Computed values

When cyclo[C(C(CH)(CH2))CCHC(CH2)CHCH]* + O* → cyclo[C(C(C)(CH2))CCHC(CH2)CHCH]* + OH* on Ru(10-15) is calculated with rev-vdW-DF2 (remark: this method missed its lab check), the activation barrier from the separately adsorbed reactants is 1.56 eV. When the CCHCHCHCHC* + O* → CCHCHCHCC* + OH* step on the (111) surface of Ir is calculated with optB88-vdW//rev-vdW-DF2 (remark: the same calculation in rev-vdW-DF2 missed its lab check), the activation barrier from the separately adsorbed reactants is 1.76 eV. When the Langmuir–Hinshelwood step acac(a) + HCOOH(a) → Hacac(a) + HCOO(a) over Co(0001) (Hacac: acetylacetone (enol), acac: acetylacetonate) is calculated with optB88-vdW//rev-vdW-DF2 (remark: the same calculation in rev-vdW-DF2 missed its lab check), the activation barrier from the separately adsorbed reactants is 0.52 eV. When the NH3(a) + Br(a) → NH2(a) + HBr(a) reaction on the Si-terminated (10-11) slab of hexagonal MoSi2 is calculated with RPBE//rev-vdW-DF2 (remark: the surface itself rearranges), the activation barrier from the separately adsorbed reactants is 1.39 eV. When the elementary step *AlBr + *H → *Al + *HBr on the Al-terminated (110) surface of Al3Ti is calculated with RPBE//rev-vdW-DF2 (remark: only an estimate, as no saddle converged), the activation barrier from the separately adsorbed reactants is 1.77 eV. When the reaction CH2CH(CH2)O* + O* → CH2CH(CH)O* + OH* on Rh(211) is calculated with optB88-vdW//rev-vdW-DF2 (remark: the same calculation in rev-vdW-DF2 missed its lab check), the activation barrier from the separately adsorbed reactants is 1.20 eV. When the MoO(OH)Br2* + H* → MoOBr2* + H2O* step on the (110) surface of Mo is calculated with rev-vdW-DF2 (remark: this method missed its lab check; only an estimate, as no saddle converged; further bonds break past the saddle; the top lies below the separated reactants or products), the activation barrier from the separately adsorbed reactants is 1.30 eV. We ran optB88-vdW//rev-vdW-DF2 on the CH3NCHO* + O* → CH3NCO* + OH* step on the (111) surface of Cu (remark: the same calculation in rev-vdW-DF2 missed its lab check) and found that its activation barrier from the separately adsorbed reactants is 1.63 eV. When AlH(CH3)2* + RhCl(CO)2* → AlH(CH3)2Cl* + Rh(CO)2* on RhAl(110) (Al/Rh termination) is calculated with r2SCAN+rVV10//rev-vdW-DF2 (remark: the same calculation in rev-vdW-DF2 missed its lab check; a bond is so stretched that an adsorbate may be little more than its pieces; the barrier may be far too high, as the path may not begin at the reactant's lowest pose), the activation barrier from the separately adsorbed reactants is 0.44 eV. We ran rev-vdW-DF2 on the reaction of adsorbed Mo(NH)F2 with adsorbed H to produce adsorbed Mo(NH)F and HF on the Mo/N-terminated (001) surface of β-Mo2N (remark: this method missed its lab check) and found that its activation barrier from the separately adsorbed reactants is 1.55 eV. When the reaction Ta(CH3O)2* + H* → Ta(CH3O)* + CH3OH* on Al-terminated Al3Ta(110) is calculated with RPBE//rev-vdW-DF2 (remark: the saddle is only one stage's, and another may be higher; DFT didn't follow the whole path), the activation barrier from the separately adsorbed reactants is 1.23 eV. We ran r2SCAN+rVV10//rev-vdW-DF2 on the reaction Rh(acac)* + H* → Rh* + Hacac* on Si-terminated MnP-type RhSi(011) (axes b < a < c) (Hacac: acetylacetone (enol), acac: acetylacetonate) (remark: the same calculation in rev-vdW-DF2 missed its lab check; the saddle is only one stage's, and another may be higher; the barrier may be far too high, as the path may not begin at the reactant's lowest pose; DFT didn't follow the whole path) and found that its activation barrier from the separately adsorbed reactants is 1.93 eV. We ran rev-vdW-DF2 on the conversion of adsorbed Ti(NH)F4 and adsorbed hydrogen into adsorbed Ti(NH)F3 and adsorbed HF on N/Ti-terminated TiN(100) (remark: this method missed its lab check; a reactant or product has no intact minimum) and found that its activation barrier from the separately adsorbed reactants is 1.32 eV.